crystal & system & functional & remark & result \\
\hline
(-111) face of bare monoclinic HfO2 & ordered monolayer of the sulfonic acid C18H38O3S (R-SO3H → RSO3* + H*, R = octadecyl, H* on a surface anion) & rev-vdW-DF2 & not checked against measurements; a small difference, which magnifies errors & differential reaction energy per molecule from 2.29 to 4.58 molecules/nm² (negative = favorable) -2.8 eV \\
O vacancy near the interface of a HfO2 and SiO2 bilayer on Si(001), HfO2 outermost & 1.3 Å into amorphous SiO2 from interface 4, the lower (001) face of Si against SiO2, site bonded to 2 Si & HSE06 hybrid DFT & one site in one model; one charge is only metastable; this method missed its lab check & E_t − E_v (+1/0), Si -1.00 eV; (+1/0) charge transition level below the CBM of Si 2.13 eV; thermodynamic charge-state transition energy (+1/0) measured from the valence band top of amorphous HfO2 2.22 eV; conduction band minimum of amorphous HfO2 minus the (+1/0) charge transition level 3.34 eV; thermodynamic charge-state transition energy (+1/0) measured from the valence band top of amorphous SiO2 2.79 eV; conduction band minimum of amorphous SiO2 minus the (+1/0) charge transition level 4.68 eV \\
amorphous Si3N4 & reaction Si-N + NH3 → Si-NH2 + H-N of one molecule with one Si-N bond, at one 1.74 Å bond picked as typical, with the attacked Si bonded to 4 N, and the leaving N to 3 Si at angles of 109° and 130° to the bond, before the molecule comes & r²SCAN+rVV10 & a learned potential made the glass & net atomic charge on the attacked Si (Bader) 3.10 e; Bader charge of the leaving nitrogen -2.32 e \\
an interstitial O2 molecule in amorphous Ga-Zn oxide (Ga:Zn = 1:2) & at a site beside a void where it rests at charge 0 as a triplet O2 molecule, with O bonded to no metal, and O bonded to no metal, Fermi level at the conduction band minimum, against O2 gas & r2SCAN meta-GGA & a learned potential made the glass; not checked against measurements, and a related check on crystals missed; without dispersion; one site in one model & ΔE_f (charge 0) -0.04 eV \\
Si(110), with one H on each top Si atom & etch step (*Si)(*SiH)SiF2 + HF(g) + NH3(g) → (*SiH)SiF3 + *SiH + NH3(g) (HF breaking the Si-Si back bond, with NH3 as the proton's relay; once the site has reacted with 1 HF), 1.25 nm² cell & RPBE//r²SCAN+rVV10 & r2SCAN+rVV10 missed its lab check on barriers & activation barrier (from an intermediate) -0.04 eV; saddle-point energy relative to the separated-reactant asymptote -0.24 eV; reverse activation barrier with respect to the adsorbed final state 1.36 eV; ΔE_overall (maximum of later-state minus earlier-state energy, incl. desorption) 0.28 eV \\
non-polar orthorhombic (Pbcn) HfO2 with Ba on 6.25% of the cation sites and compensating vacancies on 3.12% of the O sites & stress-free, one quasi-random Hf30Ba2O62 cell & HSE06 on r²SCAN+rVV10 geometries & not checked against measurements & calculated band gap E_g (counting any defect levels) 5.8 eV \\
outward diffusion of B at the Co/Si-terminated CoSi(100) surface & 1.3 B atoms/nm², from its most stable site up to 2.15 Å deep to that on the surface & BEEF-vdW on rescaled rev-vdW-DF2 geometries & not checked against measurements; a host atom moved far off its site; metastable, as a structure with a displaced host atom lies lower & overall barrier height excluding zero-point energy 0.31 eV \\
a single Sb adatom on Co(0001) & - & RPBE & not checked against measurements & adsorption energy referenced to the isolated gas-phase atom (negative if bound) -3.253 eV \\
MoO(OH)Br2* + H* → MoOBr2* + H2O* step on the (111) surface of Mo & - & harmonic transition-state theory on rev-vdW-DF2 & this method missed its lab check on barriers; the barrier may be far too high, as the path may not begin at the reactant's lowest pose; only an estimate, as no saddle converged; further bonds break past the saddle & log10 of the forward reaction rate per site in s⁻¹ at unit coverages and 200 °C 1.5; log10 of the forward reaction rate per site in s⁻¹ at unit coverages and 300 °C 3.7; log10 of the forward reaction rate per site in s⁻¹ at unit coverages and 400 °C 5.2; log10 of the reverse rate coefficient in s⁻¹ per surface site at 300 °C, for unit coverages of the reacting species 10.5 \\
missing O atom near the interface of an Al2O3 film on GaN(0001) & 3.6 Å inside the a-Al2O3 layer, measured from interface 1 with the Ga-face (0001) of GaN, site bonded to 3 Al atoms & HISS & one site in one model; a lower structure may be missing; the same calculation in HSE06 missed its lab check & Fermi level position above the GaN VBM where the stable charge state changes between +2 and 0 3.22 eV \\
single Cl-for-O substitution in an amorphous oxide with cation composition In:Ga:Zn = 10:1:1 & O site with d(O–Zn) = 1.97 Å, d(O–In) = 2.13, 2.21 Å and d(O–Ga) = 2.15 Å in the defect-free cell, ε_F at CBM, μ = ½E(Cl2) and ½E(O2) & DD-PBE0 & a learned potential made the glass; not checked against measurements; one site in one model & ΔE_f (charge +1) 1.30 eV \\
aqueous conversion of [Zn(C5H8NO2)(H2O)4]⁺ (octahedral, singlet, ligand bound by 1 amine N and 1 carboxyl O) to [Zn(C5H8NO2)(H2O)2]⁺ (tetrahedral, singlet, ligand bound by 1 amine N and 1 carboxyl O) & balanced by liquid water; ligand, in any protonation state: L-prolinate & PBE0-D3(BJ)/SMD//B3LYP-D4 with no outer waters & not checked against measurements & ΔG⦵ at 25 °C 10.9 kJ mol⁻¹ \\